First-principles data

Q: What does r2SCAN give for YTi5 (#189)?
A: The Y 4d PDOS at E_F (states/eV/Y atom) is 0.49 and the Ti 3d PDOS at E_F (states/eV/Ti atom) is 0.88.

Task: estimate the r2SCAN result for ScZr2 (#12).
Answer: Sc 3d PDOS at E_F (states/eV/Sc atom) 1.02 and Zr 4d PDOS at E_F (states/eV/Zr atom) 0.79

Task: estimate the r2SCAN result for WFe4Ru (F-43m).
Answer: W 5d PDOS at E_F (states/eV/W atom) 1.07, Fe 3d PDOS at E_F (states/eV/Fe atom) 0.88 and Ru 4d PDOS at E_F (states/eV/Ru atom) 1.21

Task: estimate the r2SCAN result for Sc2Pd5Al (Pbam).
Answer: Sc 3d PDOS at E_F (states/eV/Sc atom) 0.60, Pd 4d PDOS at E_F (states/eV/Pd atom) 0.33 and Al 3p PDOS at E_F (states/eV/Al atom) 0.66

Q: What does r2SCAN give for Mg2TiPd8 (C2/m)?
A: The Ti 3d PDOS at E_F (states/eV/Ti atom) is 1.40 and the Pd 4d PDOS at E_F (states/eV/Pd atom) is 0.30.

Task: estimate the r2SCAN result for La2ScPt2 (#127).
Answer: La 5d PDOS at E_F (states/eV/La atom) 1.22, La 4f PDOS at E_F (states/eV/La atom) 0.15, Sc 3d PDOS at E_F (states/eV/Sc atom) 1.51 and Pt 5d PDOS at E_F (states/eV/Pt atom) 0.17

Task: estimate the r2SCAN result for HfMn3B2 (#191).
Answer: Hf 5d PDOS at E_F (states/eV/Hf atom) 0.44, Mn 3d PDOS at E_F (states/eV/Mn atom) 0.63 and B 2p PDOS at E_F (states/eV/B atom) 0.079

Q: What does r2SCAN give for MnPd7 (#65)?
A: The Mn 3d PDOS at E_F (states/eV/Mn atom) is 0.13 and the Pd 4d PDOS at E_F (states/eV/Pd atom) is 0.88.

Q: What does r2SCAN give for LaMgIn3 (I-4m2)?
A: The La 5d PDOS at E_F (states/eV/La atom) is 1.21, the La 4f PDOS at E_F (states/eV/La atom) is 0.21, the In 5s PDOS at E_F (states/eV/In atom) is 0.14 and the In 5p PDOS at E_F (states/eV/In atom) is 0.30.

Q: What does r2SCAN give for Pd4Zn2GaSn (#123)?
A: The Pd 4d PDOS at E_F (states/eV/Pd atom) is 0.26, the Zn 3d PDOS at E_F (states/eV/Zn atom) is 0.009, the Ga 4s PDOS at E_F (states/eV/Ga atom) is 0.070, the Ga 4p PDOS at E_F (states/eV/Ga atom) is 0.53, the Sn 5s PDOS at E_F (states/eV/Sn atom) is 0.097 and the Sn 5p PDOS at E_F (states/eV/Sn atom) is 0.52.

Q: What does r2SCAN+rVV10 give for Sr3AlO (Pm-3m)?
A: The Sr 4d PDOS at E_F (states/eV/Sr atom) is 0.33, the Al 3p PDOS at E_F (states/eV/Al atom) is 0.87 and the O 2p PDOS at E_F (states/eV/O atom) is 0.004.

Q: What does r2SCAN give for Y5In2Ga (Pbam)?
A: The Y 4d PDOS at E_F (states/eV/Y atom) is 0.79, the In 5s PDOS at E_F (states/eV/In atom) is 0.013, the In 5p PDOS at E_F (states/eV/In atom) is 0.32, the Ga 4s PDOS at E_F (states/eV/Ga atom) is 0.016 and the Ga 4p PDOS at E_F (states/eV/Ga atom) is 0.38.

Task: estimate the r2SCAN result for ScPdAl2 (#63).
Answer: Sc 3d PDOS at E_F (states/eV/Sc atom) 0.81, Pd 4d PDOS at E_F (states/eV/Pd atom) 0.12 and Al 3p PDOS at E_F (states/eV/Al atom) 0.28

Q: What does r2SCAN give for CrMnP2 (#11)?
A: The Cr 3d PDOS at E_F (states/eV/Cr atom) is 0.54, the Mn 3d PDOS at E_F (states/eV/Mn atom) is 0.63 and the P 3p PDOS at E_F (states/eV/P atom) is 0.19.

Q: What does r2SCAN give for V6Mo5Fe (#71)?
A: The V 3d PDOS at E_F (states/eV/V atom) is 0.53, the Mo 4d PDOS at E_F (states/eV/Mo atom) is 0.44 and the Fe 3d PDOS at E_F (states/eV/Fe atom) is 0.56.

Q: What does r2SCAN give for Sr2Pd4In3 (#64)?
A: The Sr 4d PDOS at E_F (states/eV/Sr atom) is 0.38, the Pd 4d PDOS at E_F (states/eV/Pd atom) is 0.21, the In 5s PDOS at E_F (states/eV/In atom) is 0.068 and the In 5p PDOS at E_F (states/eV/In atom) is 0.53.